First-principles data

According to hybrid DFT (HSE06), an O vacancy with added NH near the interface of amorphous HfO2 on amorphous In2O3 (0.0 Å into the amorphous HfO2 from interface 1) (remark: one site in one model; a metastable level; the glass itself may hold the carrier; the passivant doesn't stay bonded at the defect; the defect moves or rebonds away from this site; a nearby site is lower; a lower state of another sort isn't counted; includes a wider rearrangement of the stack; its depth differs with its charge; this method missed its lab check) has a Fermi level above the amorphous In₂O₃ VBM at which charge states +4 and +3 have equal formation energy of 1.17 eV.